Relaxed structures from a DFT study of the aqueous cleavage of the Si-O bond of SiF3-OGa(OH)2(H2O) (a cluster model of a silicate of Ga) by H3PO4; 3 further explicit waters

They can include metastable forms and fragments. Learned potentials proposed many of the starting structures.

The reactants' complex (3 F, 1 Ga, 13 H, 11 O, 1 P and 1 Si atoms, singlet), relaxed in B3LYP-D4 in a continuum of water:
30
pbc="F F F"
O -0.948 -1.024 3.638
Ga -0.468 -0.414 1.988
O 1.559 -0.252 2.3
O -2.402 -0.412 1.297
O -0.012 -1.427 0.504
Si -0.37 -2.664 -0.376
F 0.703 -2.941 -1.522
F -1.785 -2.617 -1.108
F -0.417 -4.028 0.458
O 0.001 1.794 -0.745
P -1.01 1.136 -1.662
O -0.384 -0.122 -2.39
O -2.317 0.717 -1.053
O -1.264 2.228 -2.815
O 2.22 -0.258 -2.635
O 2.393 0.729 -0.033
O -0.447 1.548 1.742
H -0.177 -1.151 4.211
H 1.805 0.356 3.016
H -3.039 0.056 1.861
H -2.435 0.03 0.384
H 3.047 1.44 0.058
H 0.616 -0.115 -2.534
H 1.982 0.111 1.464
H 2.483 0.043 -1.735
H -1.294 1.967 1.972
H 1.551 1.177 -0.309
H 2.614 0.386 -3.244
H -0.286 1.752 0.746
H -1.92 1.955 -3.479

The products' complex (3 F, 1 Ga, 13 H, 11 O, 1 P and 1 Si atoms, singlet), relaxed in B3LYP-D4 in a continuum of water:
30
pbc="F F F"
O -0.86 1.188 -1.462
Ga -1.392 -0.666 -1.657
O -2.68 -0.831 -0.354
O 0.115 -1.7 -1.124
O -1.657 -1.071 -3.403
Si 0.401 1.846 1.967
F 0.558 2.448 3.473
F -1.028 2.085 1.172
F 0.983 3.289 1.336
O -1.934 -1.421 1.976
P -0.474 -1.105 2.4
O -0.417 -1.882 3.78
O 0.573 -1.564 1.423
O -0.312 0.393 2.722
O 1.588 1.002 1.176
O 2.285 -1.025 -2.348
O 1.706 1.506 -1.492
H 0.137 1.368 -1.571
H -3.418 -1.404 -0.617
H 0.31 -1.672 -0.131
H 0.979 -1.488 -1.624
H -2.227 -1.175 1.005
H 0.407 -1.762 4.284
H -1.115 1.581 -0.601
H 1.501 0.024 1.213
H -2.38 -0.557 -3.794
H 2.22 -0.055 -2.183
H 2.216 -1.132 -3.31
H 2.088 2.361 -1.746
H 1.827 1.418 -0.512

An intermediate (3 F, 1 Ga, 13 H, 11 O, 1 P and 1 Si atoms, singlet), relaxed in B3LYP-D4 in a continuum of water:
30
pbc="F F F"
O 2.337 0.745 2.492
Ga 1.354 -0.169 1.25
O 0.784 -2.003 1.614
O -0.461 0.466 1.967
O 0.871 0.395 -0.44
Si 0.624 -0.332 -1.873
F 1.032 0.429 -3.254
F -0.039 -1.82 -1.975
F 2.181 -1.093 -1.894
O -2.282 -0.021 0.118
P -2.178 0.762 -1.154
O -2.115 2.313 -0.913
O -1.023 0.371 -2.084
O -3.533 0.548 -1.948
O -1.555 -2.551 0.748
O 0.291 3.048 -0.306
O 3.124 -1.04 0.554
H 1.773 1.308 3.042
H 1.397 -2.693 1.31
H -0.735 0.08 2.814
H -1.203 0.3 1.312
H 0.661 2.13 -0.355
H -1.188 2.677 -0.685
H -0.162 -2.256 1.289
H -2.155 -2.842 1.452
H 3.029 -1.119 -0.425
H 0.737 3.546 -1.008
H -1.899 -1.672 0.45
H 3.913 -0.496 0.717
H -3.58 0.99 -2.814

An intermediate (3 F, 1 Ga, 13 H, 11 O, 1 P and 1 Si atoms, singlet), relaxed in B3LYP-D4 in a continuum of water:
30
pbc="F F F"
O -3.408 0.404 -0.964
Ga -1.641 0.187 -0.514
O -1.129 -1.187 -1.884
O -1.712 1.62 0.894
O -1.525 -1.186 0.874
Si 0.042 -1.51 1.656
F 1.567 -1.752 2.308
F -0.538 -1.019 3.091
F -0.119 -3.099 1.362
O 2.483 1.09 1.314
P 2.076 0.205 0.183
O 3.059 -1.041 0.013
O 0.631 -0.438 0.506
O 1.941 0.811 -1.191
O 1.158 -0.98 -3.081
O 0.359 2.536 2.129
O -0.533 1.439 -1.574
H -3.663 -0.188 -1.685
H -1.244 -2.102 -1.582
H -2.333 1.408 1.61
H -0.863 1.964 1.344
H 1.187 2.056 1.862
H 3.207 -1.53 0.842
H -0.225 -1.139 -2.351
H 0.515 3.467 1.906
H 0.467 1.281 -1.479
H -2.346 -1.519 1.269
H 1.68 -1.796 -3.044
H -0.694 2.372 -1.355
H 1.604 -0.352 -2.462

An intermediate (3 F, 1 Ga, 13 H, 11 O, 1 P and 1 Si atoms, singlet), relaxed in B3LYP-D4 in a continuum of water:
30
pbc="F F F"
O 1.166 -1.92 -1.761
Ga 2.028 -0.249 -1.442
O 3.5 -0.192 -2.482
O 2.295 -0.017 0.429
O 0.648 0.991 -1.708
Si -0.515 1.841 -0.478
F -1.612 2.606 0.581
F -1.741 1.544 -1.599
F -0.148 3.31 -1.222
O -3.12 -0.794 0.181
P -1.578 -1.037 0.144
O -1.279 -1.865 1.459
O -1.229 -1.814 -1.095
O -0.803 0.274 0.311
O 0.833 2.004 0.63
O -3.808 1.327 1.458
O 1.365 -2.065 1.863
H 0.149 -1.931 -1.475
H 4.063 0.57 -2.274
H 1.974 -0.783 0.989
H 1.728 0.829 0.67
H -3.428 0.008 0.738
H -0.304 -1.989 1.642
H 1.601 -2.717 -1.413
H 1.348 2.808 0.471
H 0.346 1.074 -2.626
H -3.786 1.233 2.423
H -3.028 1.882 1.229
H 1.607 -2.016 2.803
H 1.725 -2.912 1.55

An intermediate (3 F, 1 Ga, 13 H, 11 O, 1 P and 1 Si atoms, singlet), relaxed in B3LYP-D4 in a continuum of water:
30
pbc="F F F"
O 0.526 -1.866 -1
Ga 1.14 -0.1 -0.775
O 3.144 -0.436 -1.103
O 1.569 -0.199 1.185
O -0.69 0.555 -0.551
Si -1.695 1.42 0.673
F -0.615 2.771 0.522
F -2.647 2.026 -0.58
F -2.607 2.235 1.826
O -3.864 -2.248 1.256
P -2.592 -1.542 0.955
O -1.53 -1.701 2.132
O -1.933 -2.189 -0.323
O -2.773 -0.019 0.756
O -0.645 0.748 1.953
O 1.628 1.89 -0.641
O 0.992 0.256 -2.795
H 1.127 -2.535 -0.642
H 3.609 -0.908 -0.391
H 1.641 -1.116 1.499
H 0.742 0.198 1.64
H 3.351 -0.913 -1.926
H -1.076 -0.819 2.276
H -0.936 -2.03 -0.527
H -0.649 1.292 2.754
H -1.225 0.295 -1.316
H 2.437 2.094 -0.143
H 0.883 2.372 -0.199
H 1.526 0.987 -3.152
H 1.161 -0.516 -3.362

An intermediate (3 F, 1 Ga, 13 H, 11 O, 1 P and 1 Si atoms, singlet), relaxed in B3LYP-D4 in a continuum of water:
30
pbc="F F F"
O 0.623 -2.648 0.719
Ga 1.266 -1.206 -0.413
O 3.079 -0.968 -0.335
O 0.253 -1.458 -1.926
O 0.718 0.295 0.583
Si 0.95 1.923 -0.109
F 1.297 1.125 -1.559
F 1.312 3.397 -0.784
F 0.835 2.586 1.414
O -1.591 0.325 -2.098
P -1.942 1.155 -0.816
O -3.121 2.107 -1.282
O -2.446 0.318 0.313
O -0.764 2.091 -0.466
O 2.857 1.666 0.22
O -1.912 -2.357 0.699
O -0.944 0.163 2.591
H -0.409 -2.588 0.767
H 3.561 -1.274 -1.118
H 3.138 0.722 0.025
H -0.132 -2.347 -1.966
H -0.868 -0.403 -2.024
H -2.887 2.756 -1.969
H 0.967 -2.661 1.629
H 3.137 1.86 1.131
H 0.17 0.192 1.421
H -2.315 -2.885 -0.008
H -2.115 -1.414 0.478
H -1.057 -0.724 2.965
H -1.659 0.251 1.917

An intermediate (3 F, 1 Ga, 13 H, 11 O, 1 P and 1 Si atoms, singlet), relaxed in B3LYP-D4 in a continuum of water:
30
pbc="F F F"
O 0.167 -2.164 1.359
Ga 1.02 -1.186 -0.104
O 2.707 -0.526 0.3
O -0.035 -1.265 -1.622
O 0.176 0.466 0.577
Si 0.51 2.173 0.109
F 1.114 1.584 -1.337
F 0.909 3.746 -0.286
F 0.071 2.635 1.667
O -1.794 0.471 -2.049
P -2.267 1.417 -0.898
O -3.37 2.335 -1.589
O -2.919 0.723 0.247
O -1.12 2.383 -0.521
O 2.293 1.937 0.756
O -2.244 -1.425 1.701
O 1.942 -3.005 -0.712
H -0.819 -1.897 1.523
H 3.424 -0.85 -0.264
H 2.6 0.966 0.599
H 0.386 -1.641 -2.408
H -1.046 -0.235 -1.859
H -3.044 2.882 -2.324
H 0.21 -3.133 1.295
H 2.399 2.126 1.703
H -0.277 0.395 1.43
H -2.422 -1.168 2.619
H -2.457 -0.622 1.151
H 1.334 -3.712 -0.988
H 2.554 -3.41 -0.074

An intermediate (3 F, 1 Ga, 13 H, 11 O, 1 P and 1 Si atoms, singlet), relaxed in B3LYP-D4 in a continuum of water:
30
pbc="F F F"
O -0.016 1.677 1.577
Ga -0.001 -0.275 1.104
O 3.178 -1.584 -0.28
O -1.994 -0.232 0.817
O 0.485 0.168 -0.618
Si 0.224 -0.209 -2.154
F -1.115 -0.99 -2.679
F 1.358 0.029 -3.301
F 0.936 -1.837 -1.901
O -2.522 1.434 -1.032
P -1.375 2.246 -1.6
O -0.557 3 -0.577
O -0.499 1.365 -2.559
O -1.958 3.389 -2.576
O -0.494 -0.799 3.015
O 1.901 -0.522 1.747
O -0.03 -2.287 0.647
H 2.333 0.311 1.997
H 2.455 -1.733 -0.926
H -2.377 -1.094 0.584
H -2.252 0.429 0.066
H 2.456 -0.927 1.003
H -0.236 2.237 0.743
H 3.552 -2.461 -0.105
H -1.321 -0.414 3.355
H 0.354 -2.393 -0.254
H -0.631 1.947 2.278
H 0.186 -0.644 3.693
H 0.468 -2.876 1.238
H -2.506 3.044 -3.301

The products' complex (3 F, 1 Ga, 13 H, 11 O, 1 P and 1 Si atoms, singlet), relaxed in B3LYP-D4 in a continuum of water:
30
pbc="F F F"
O 0.117 2.113 2.393
Ga -1.129 0.984 1.155
O -1.897 0.08 2.878
O -0.177 1.852 -0.394
O -2.519 2.225 1.165
Si 0.409 -2.355 -1.89
F 0.698 -2.146 -3.543
F 0.024 -2.611 -0.232
F 0.413 -3.974 -2.093
O 3.962 -0.321 -1.723
P 2.471 -0.275 -1.143
O 1.64 0.762 -1.854
O 2.612 -0.11 0.346
O 1.899 -1.715 -1.475
O -0.975 -1.418 -1.981
O 0.242 -0.442 1.334
O -2.219 -0.28 0.02
H 0.436 1.647 3.186
H -1.256 -0.357 3.463
H -0.787 2.318 -0.987
H 0.523 1.389 -0.975
H 4.014 -0.386 -2.692
H -2.427 0.672 3.437
H 0.912 2.449 1.945
H -1.142 -1.018 -2.848
H -2.282 3.01 1.678
H 0.032 -1.292 0.882
H 1.187 -0.225 1.032
H -1.752 -0.709 -0.763
H -3.028 0.134 -0.323

The reactants' complex (3 F, 1 Ga, 13 H, 11 O, 1 P and 1 Si atoms, singlet), relaxed in B3LYP-D4 in a continuum of water:
30
pbc="F F F"
O -2.131 -0.075 0.209
Ga -0.272 -0.678 0.718
O 1.594 -1.362 1.359
O -1.023 -1.713 2.383
O -0.563 -2.338 -0.199
Si -0.16 -2.865 -1.614
F 1.404 -2.822 -1.94
F -0.859 -2.12 -2.844
F -0.56 -4.402 -1.808
O -0.335 3.196 0.808
P -1.071 3.099 -0.595
O -2.405 2.409 -0.418
O -1.28 4.635 -1.005
O -0.158 2.505 -1.636
O 0.576 0.084 -0.971
O 3.238 -0.368 -0.532
O -0.078 0.865 1.797
H -2.539 -0.611 -0.489
H 2.334 -1.094 0.754
H -1.928 5.109 -0.456
H -1.474 -1.143 3.028
H 3.708 -0.959 -1.142
H -2.263 0.906 -0.047
H -1.651 -2.421 2.161
H 1.641 -2.329 1.436
H -0.211 2.261 1.238
H 1.562 0.055 -0.956
H 0.305 1.02 -1.243
H 0.733 0.815 2.322
H 3.865 0.34 -0.315
